Formula, Symmetry, System, Functional, Remark, Result
BaMnZnSe3, "Cmcm, no. 63", -, r²SCAN, not the ground state, calculated widest gap near the Fermi level 1.316 eV; calculated gap between filled and empty levels 1.316 eV
Rh5Zn4Si, P4/mmm, "(110) surface, 8.3 Å film", r2SCAN+SOC, -, work function 4.79 eV
Ca2AgAu3Ge2S8, "P2, no. 3", -, BLYP, -, hole mass (harmonic mean over directions) 0.567 m_e
LiAg2SbSe4, "I-4, no. 82", "substitutional cadmium on the silver site (Cd_Ag) (site 2 of 2), 1 in 8", r²SCAN, -, lattice constant a 6.046 Å; lattice constant c 11.80 Å; mean distance from the doped site to its 4 nearest neighbours 2.675 Å; change in volume per atom 1.058 %
K4BaU3O12, "Im-3m, no. 229", "substitutional plutonium on the uranium site (Pu_U), 1 in 6", r²SCAN, -, net spin moment of the cell 2 μB; largest spin moment on one atom 1.876 μB
SrMg2PtIn, I4mm, -, r²SCAN, -, density of states within about 0.4 eV of the Fermi level 0.503 states/eV per atom
Pt3NiO8, R-3m, "sheet, 1 layer", rVV10, -, hole mass (harmonic mean over directions) 3.352 m_e
Sr2BiSbO2Te3, "Cm, no. 8", -, r²SCAN, -, formation energy -1.53 eV per atom